Computed values

Calculations on Zn$_{5}$Au$_{5}$Ca$_{2}$ [Pmmm, no. 47] with r2SCAN yield a hyperbolic window width of 0.00 eV and a mean imaginary part of the interband dielectric function from 800 to 2500 nm of 32.